DFT results

H at the Mo/TaN coincidence phase boundary, (110) plane of Mo against the Ta-terminated (0001) plane of WC-type TaN, minimum-energy site, areal solute density 1/1.05 nm⁻², commensurate 15:14 surface cells, θ = 0.4°, ε(TaN) = 1.4%, -0.7%
functional: r2SCAN
remark: an idealized interface, with no sites tried inside the TaN
shortest H-Ta distance from the solute: 1.99 Å
shortest H-Mo distance from the solute: 2.03 Å
Bader charge of the H solute: -0.65 e
Voronoi volume of the H solute: 9.5 Å³